DFT results

crystal & space group & case & functional & remark & result \\
\hline
non-crystalline In-Ga oxide of metal composition In:Ga = 1:1 & - & O atom (neighbours Ga at 1.88 Å (which has 5 O), Ga at 1.89 Å (4 O), In at 2.17 Å (5 O)), quenched structure 1, no defects & r2SCAN ΔSCF & not checked against measurements; a learned potential made the glass & O 1s core-level shift (CLS) from the mean O binding energy in the pristine film -0.01 eV \\
non-crystalline Ga-Zn oxide of metal composition Ga:Zn = 1:5 & - & O atom (neighbours Ga at 1.88 Å (which has 4 O), Zn at 2.01 Å (4 O), Zn at 2.06 Å (4 O), Zn at 2.17 Å (4 O)), quenched structure 1, no defects & LAK ΔSCF on r2SCAN geometries & not checked against measurements; a learned potential made the glass & O 1s core-level shift (CLS) from the mean O binding energy in the pristine film -0.02 eV \\
monoclinic HfO2(001)/amorphous SiO2 stack & - & O atom (bonded to 4 Hf at 2.07 to 2.30 Å; 2.1 Å from the defect's centre; 5.2 Å into the monoclinic HfO2 from the interface) at interstitial H (charge -1; 4.5 Å into the monoclinic HfO2 from the interface) in a stack & r2SCAN ΔSCF on HSE06 geometries & atoms' shifts narrowly missed their lab check; one small model of the interface & O 1s core-level shift (CLS) referenced to the same atom in the defect-free cell -0.55 eV \\
amorphous HfO2 on amorphous In3GaZn2O8 & - & O atom (bonded to 1 Zn at 2.05 Å and 3 In at 2.05 to 2.13 Å; 3.8 Å into the amorphous In3GaZn2O8 from the interface) in a stack & r2SCAN ΔSCF on HSE06 geometries & atoms' shifts narrowly missed their lab check; one small model of the interface & O 1s core-level shift with respect to the mean binding energy in the a-In3GaZn2O8 interior -0.45 eV \\
am-Al2O3 with a surface OH concentration of 7.2 per nm² & - & O atom (bonded to C and Ti; accepting an H bond from O; one of 3 alike) of intact adsorbed Ti(OMe)4, 0.90 nm⁻² coverage & HSE06 ΔSCF on r2SCAN+rVV10 geometries & not checked against measurements; one small patch, and a learned potential made the glass; the surface is metastable, as it has a lower form & core-level O 1s binding-energy shift (relative to O bonded to C and Ti in gaseous Ti(OMe)4) 0.19 eV \\
low quartz (silicon dioxide) & - & C interstitial, charge +2, atom: O with 1 C at 1.28 Å and 1 Si at 1.73 Å, 1.3 Å from the defect & r2SCAN ΔSCF & such values missed their lab check; metastable, as the same atoms form a lower defect & binding-energy shift of the O 1s photoemission peak from its position in the defect-free material 3.76 eV; initial-state component of the oxygen 1s XPS chemical shift, referenced to the defect-free host 4.17 eV; final-state relaxation contribution to the O 1s BE shift from the perfect-lattice value -0.41 eV \\
low-density amorphous InGaZnO4 (5.53 g/cm³) & - & O atom (neighbours Ga at 1.87 Å (which has 4 O), Zn at 2.02 Å (4 O), Zn at 2.05 Å (4 O), Ga at 2.13 Å (4 O); 2.53 Å from the defect) at an O vacancy holding two H (charge 0; as two H on metals; the missing O was bonded to 2 In, 1 Ga and 1 Zn; nearest metals Ga at 1.7 Å, Zn at 2.1 Å, In at 2.5 Å, In at 2.8 Å and Ga at 2.9 Å) & HSE06 ΔSCF on r2SCAN geometries & not checked against measurements; a learned potential made the glass & O 1s core-level shift (CLS) from the mean O binding energy in the pristine film 0.10 eV \\
monoclinic HfO2 & P21/c & Si on Hf's site next to interstitial N, charge +3, atom: O with 1 N at 1.39 Å and 2 Hf at 2.18 to 2.37 Å, 1.4 Å from the defect & r2SCAN ΔSCF & such values missed their lab check & ΔE_B(O 1s) relative to the same site in the perfect lattice 2.97 eV; ΔE_B(O 1s) relative to the perfect-crystal O site average 2.73 eV; O 1s initial-state CLS vs. the equivalent site in defect-free bulk 2.63 eV; core-hole screening component of the oxygen 1s XPS chemical shift vs. the same crystallographic site in the defect-free crystal 0.34 eV \\
wurtzite ZnO & P63mc & N on O's site next to a vacancy of O, charge +1, atom: O with 4 Zn at 1.89 to 2.02 Å, 3.2 Å from the defect & HSE06 ΔSCF on r2SCAN geometries & such values missed their lab check & binding-energy shift of the O 1s photoemission peak from its position in the defect-free material 0.68 eV \\
o-Hf0.5Zr0.5O2(100)/a-SiO2 heterostructure & - & O atom (bonded to 1 Zr at 1.94 Å and 1 Hf at 1.94 Å with an angle of 117°; 0.4 Å into the orthorhombic Hf0.5Zr0.5O2 from the interface) in a stack & PBEsol ΔSCF on HSE06 geometries & atoms' shifts narrowly missed their lab check; one small model of the interface; the alloy is an ordered stand-in & O 1s core-level shift (CLS) from the average BE inside the orthorhombic Hf0.5Zr0.5O2 layer -0.69 eV; initial-state part of the O 1s shift (relative to the mean line inside the orthorhombic Hf0.5Zr0.5O2) -0.73 eV; final-state (screening) part of the O 1s shift (relative to the mean line inside the orthorhombic Hf0.5Zr0.5O2) 0.04 eV \\
non-crystalline In-Zn oxide of metal composition In:Zn = 1:5 & - & O atom (neighbours Zn at 1.99 Å (which has 4 O), Zn at 2.03 Å (4 O), Zn at 2.06 Å (3 O), Zn at 2.15 Å (4 O), Zn at 2.41 Å (4 O); 3.36 Å from the defect) at an O vacancy holding one H (charge +1; as H on metal; the missing O was bonded to 4 Zn; nearest metals Zn at 2.0 Å, Zn at 2.1 Å, Zn at 2.2 Å, Zn at 2.6 Å and Zn at 3.6 Å) & HSE06 ΔSCF on r2SCAN geometries & not checked against measurements; a learned potential made the glass; includes a lasting rearrangement of the glass; without the cell's charged background, about 0.2 eV higher per unit of positive charge & O 1s core-level shift (CLS) from the mean O binding energy in the pristine film 0.18 eV \\
amorphous HfO2 on amorphous InGa3Zn2O8 & - & O atom (bonded to 1 H at 0.97 Å, 1 Ga at 1.84 Å and 1 In at 2.19 Å; bonded to the added H; 2.3 Å into the amorphous InGa3Zn2O8 from the interface) at C on O's site with added H (charge +4; spin moment 1 μB; 1.0 Å into the amorphous InGa3Zn2O8 from the interface) in a stack & PBEsol ΔSCF on HSE06 geometries & atoms' shifts narrowly missed their lab check; one small model of the interface; the mean of any spin-split line; includes a wider rearrangement of the stack; atoms move off their sites; a lower structure may be missing & O 1s core-level shift (CLS) referenced to the same atom in the defect-free cell 2.06 eV \\
clean AlN(10-10) & - & O atom (in C3H7O; bonded to C, and to Al of the surface) of reacted iPrOH (split into C3H7O (on Al) and H (on N)), 1.08 nm⁻² coverage & PBEsol ΔSCF on r2SCAN+rVV10 geometries & not checked against measurements; other products may be lower & core-level O 1s binding-energy shift (relative to O bonded to H and C in gaseous iPrOH) -3.00 eV \\
HfO2 on Si(110) with an interfacial SiO2 layer & - & O atom (bonded to 3 Si at 1.77 to 1.96 Å; 2.0 Å from the defect's centre; 1.0 Å into the amorphous SiO2 from the Si/SiO2 interface at the channel's upper face) at a Si dangling bond (backed by three Si, a centre of the Pb family) (charge +1; 0.5 Å into the Si from the Si/SiO2 interface at the channel's upper face) in a stack & HSE06 ΔSCF & atoms' shifts narrowly missed their lab check; one small model of the interface & O 1s core-level shift (CLS) referenced to the same atom in the defect-free cell 1.65 eV \\
a-In–Ga–Zn–O with cation ratio In:Ga:Zn = 1:2:1 & - & O atom (neighbours Ga at 1.83 Å (which has 4 O), Ga at 1.91 Å (4 O), Zn at 2.02 Å (4 O); 2.09 Å from the defect) at an O vacancy holding one H (charge +1; as H on metal; the missing O was bonded to 1 In, 2 Ga and 1 Zn; nearest metals Ga at 1.8 Å, Ga at 2.1 Å, In at 2.2 Å, Zn at 2.4 Å and Zn at 3.6 Å) & LAK ΔSCF on r2SCAN geometries & not checked against measurements; a learned potential made the glass; without the cell's charged background, about 0.2 eV higher per unit of positive charge & O 1s core-level shift (CLS) from the mean O binding energy in the pristine film -0.01 eV \\
SiO2 on Si(001) under 1.5% biaxial tension & - & O atom (bonded to 2 Si at 1.62 Å with an angle of 148°; 5.5 Å into the amorphous SiO2 from the interface) in a stack & r2SCAN ΔSCF on HSE06 geometries & atoms' shifts narrowly missed their lab check; one small model of the interface & O 1s core-level shift with respect to the mean binding energy in the a-SiO2 interior 0.06 eV \\